r2SCAN+D3(BJ) predicts that SnNaN (P63mc, no. 186) has a formation energy per atom of -0.27 eV per atom.
SCAN predicts that MoTiSnS5Se (Cm, no. 8) (remark: doubtful: it includes the strain energy of another functional's geometry) has a formation energy per atom of -0.78 eV per atom.
r2SCAN meta-GGA predicts that PdTa3 (Pm-3n, no. 223) has a formation energy per atom of -0.16 eV per atom.
r2SCAN+D3(BJ) predicts that RbCsIBr (Imm2, no. 44) (remark: doubtful: it includes the strain energy of another functional's geometry) has a formation energy per atom of -2.02 eV per atom.
BEEF-vdW gives Rh4TiAl3 (P4/mmm, no. 123) a formation energy per atom of -1.03 eV per atom.
DFT-LDA gives Mg2Ba3As4 (C2/m, no. 12) a formation energy per atom of -1.12 eV per atom.
r2SCAN meta-GGA predicts that Rb5NaO2Te (P4/mmm) has a formation energy per atom of -1.13 eV per atom.
optB88-vdW predicts that Pb5S4Te (C2/m, no. 12) (remark: doubtful: it includes the strain energy of another functional's geometry) has a formation energy per atom of -0.65 eV per atom.
PET-OMat-S (machine-learned potential) predicts that MnNa2GeS4 (I-4, no. 82) has a formation energy per atom of -0.80 eV per atom.
r2SCAN meta-GGA gives MgZn4S4Se (R3m) a formation energy per atom of -1.09 eV per atom.
WC predicts that PtAu (P4/nmm) (remark: doubtful: it includes the strain energy of another functional's geometry) has a formation energy per atom of 0.03 eV per atom.
PET-OMAD-S (machine-learned potential) predicts that ZnPtLa (P-6m2, no. 187) (remark: doubtful: it relaxed to a cell whose proportions differ from the given one's by over 8%) has a formation energy per atom of -0.83 eV per atom.
OFR2 gives CuLaMgP2 (P3m1, no. 156) a formation energy per atom of -1.00 eV per atom.
r2SCAN meta-GGA predicts that sulvanite-type NbCu3Te4 has a formation energy per atom of -0.36 eV per atom.
MACE-MPA-0 (machine-learned potential) gives Mo3V2 (R-3m, no. 166) a formation energy per atom of -0.13 eV per atom.
RPA@r2SCAN predicts that ScInRb2S4 (P2/m, no. 10) has a formation energy per atom of -1.61 eV per atom.
vdW-DF-C09 gives NiPtIr2 (Pmmm, no. 47) a formation energy per atom of 0.08 eV per atom.
r2SCAN meta-GGA gives Li4Rb2PSb (Pmm2, no. 25) a formation energy per atom of -0.66 eV per atom.
rVV10 gives PtHfS3Te (P3m1, no. 156) a formation energy per atom of -0.99 eV per atom.
r2SCAN meta-GGA predicts that Sr2BN2H (R-3m, no. 166) has a formation energy per atom of -1.10 eV per atom.
rVV10 gives Sb4Se3 (Pnma, no. 62) a formation energy per atom of -0.09 eV per atom.
BEEF-vdW gives GaAt3 (C2/m, no. 12) a formation energy per atom of -0.49 eV per atom.
DFT-LDA predicts that Al3PAs2 (P3m1, no. 156) has a formation energy per atom of -0.51 eV per atom.
r2SCAN+rVV10 predicts that BiNa2Cs (Pmmn, no. 59) (remark: doubtful: it includes the strain energy of another functional's geometry) has a formation energy per atom of -0.51 eV per atom.
optB88-vdW predicts that TaTe2H (R3m, no. 160) has a formation energy per atom of -0.39 eV per atom.
PET-OMat-S (machine-learned potential) predicts that Pb3SnSe2S2 (C2/m) has a formation energy per atom of -0.52 eV per atom.
PET-OMat-S (machine-learned potential) predicts that AlGeP (P3m1, no. 156) has a formation energy per atom of -0.36 eV per atom.
DFT-LDA gives TlGe2Sb (I-42d, no. 122) a formation energy per atom of 0.24 eV per atom.
PET-OMAD-S (machine-learned potential) predicts that Sn2ZrSc3 (P-4m2, no. 115) has a formation energy per atom of -0.62 eV per atom.
HSE06 hybrid DFT gives IrPt (I41/amd) (remark: doubtful: it includes the strain energy of another functional's geometry) a formation energy per atom of 0.07 eV per atom.
r2SCAN+D3(BJ) predicts that RbNa2SbO4 (I-42m) has a formation energy per atom of -1.78 eV per atom.
MACE-MPA-0 (machine-learned potential) gives FeLa3Sb (P4mm, no. 99) a formation energy per atom of -0.48 eV per atom.